Calculations on Hf₂TiNb₃O₉N₃ (311̄) [P2₁] with DFT-r2SCAN (remark: may be polar) yield a γ_surf of 1.41 J/m².

With DFT-r2SCAN, we obtain for the (201) surface of GeSi3 [Pna21] a γ_surf of 1.37 J/m².

Calculations on YMg₄Cu (010) [Cmmm] with DFT-r2SCAN yield a γ_surf of 0.91 J/m².

With DFT-r2SCAN, we obtain for the (100) surface of PtS [P42/mmc] a γ_surf of 1.10 J/m².

Calculations on NaCd₂InS₄ (101) [I4̄2m] with DFT-r2SCAN (remark: perhaps lowered by a distortion) yield a γ_surf of 0.48 J/m².

Calculations on Os₄GaSi₃ (001) [P4/mmm] with DFT-PBEsol yield a γ_surf of 2.04 J/m².

With r²SCAN+rVV10, we obtain for NaIrSe₂ (0001) [P3̄m1] (remark: may be polar) a γ_surf of 1.11 J/m².

Calculations on Li₂Ti₄O₉ (101̄2) [P3c1] with DFT-r2SCAN yield a γ_surf of 1.11 J/m².

With DFT-r2SCAN, we obtain for the (110) surface of YAlS3 [Pnma] a γ_surf of 0.75 J/m².

With DFT-r2SCAN, we obtain for PdPo (112̄2) [P6₃/mmc] a γ_surf of 0.57 J/m².

Calculations on TiZnSb₂ (101) [I4̄2d] with DFT-r2SCAN (remark: may be polar) yield a γ_surf of 0.23 J/m².

Calculations on the (0001) surface of NaTa3Ir3CuSnGeSb2 [R3m] with DFT-r2SCAN (remark: may be polar) yield a γ_surf of 0.65 J/m².

With DFT-r2SCAN, we obtain for Re₅Al₃ (110) [P4/mmm] a γ_surf of 2.53 J/m².

Calculations on CaLa₃In₂ (103) [P4/mmm] with DFT-PBEsol yield a γ_surf of 0.78 J/m².

With r²SCAN+rVV10, we obtain for Rb₂PrSbSe₄ (113̄) [P2₁/m] a γ_surf of 0.35 J/m².

Calculations on VMoH₄ (101) [P4/mmm] with DFT-r2SCAN yield a γ_surf of 1.23 J/m².

With DFT-r2SCAN, we obtain for MgZr₃N₄ (100) [I4/mmm] a γ_surf of 1.54 J/m².

Calculations on Rb₃KLi₂Fe₂F₁₂ (011̄2) [R3m] (another cut) with DFT-r2SCAN yield a γ_surf of 0.42 J/m².

With DFT-r2SCAN, we obtain for ThSnNSeI (103) [Pmmn] a γ_surf of 0.44 J/m².

With DFT-r2SCAN, we obtain for CsCuGeSe₃ (210) [P4cc] (remark: perhaps lowered by a distortion) a γ_surf of 0.20 J/m².

With DFT-r2SCAN, we obtain for the (211) surface of AgAlSi2As4 [I-42m] a γ_surf of 0.58 J/m².

Calculations on Ba₈Zr₇TiO₂₄ (100) [Pm3̄m] with DFT-r2SCAN yield a γ_surf of 1.14 J/m².

Calculations on LiBa₂GaP₂H₂ (101) [P4̄m2] with DFT-r2SCAN (remark: may be polar) yield a γ_surf of 0.68 J/m².

With r²SCAN+rVV10, we obtain for the (110) surface of PaOs3B [Pm-3m] a γ_surf of 3.10 J/m².

Calculations on the (100) surface of LiSnS [C2/m] with DFT-r2SCAN yield a γ_surf of 0.21 J/m².

With DFT-r2SCAN, we obtain for Zn₂Ge₂AsP₃ (401̄) [C2] a γ_surf of 0.88 J/m².

With DFT-r2SCAN, we obtain for Cu₂Be₉SnTe₁₂ (103) [P4̄2m] a γ_surf of 0.79 J/m².

With DFT-r2SCAN, we obtain for the (001) surface of AgCu2Sc3Se6 [C2/m] (remark: may be polar) a γ_surf of 0.45 J/m².

With DFT-r2SCAN, we obtain for the (100) surface of Ag2InGaTe3Se [P1] a γ_surf of 0.31 J/m².

Calculations on the (110) surface of Co3PtAl4 [P4/mmm] with DFT-r2SCAN yield a γ_surf of 2.05 J/m².

Calculations on half-Heusler ZrCoSb (331) (no spin) with DFT-r2SCAN (remark: may be polar) yield a γ_surf of 1.99 J/m².

With DFT-r2SCAN, we obtain for PdAlSi (331) [F4̄3m] a γ_surf of 1.37 J/m².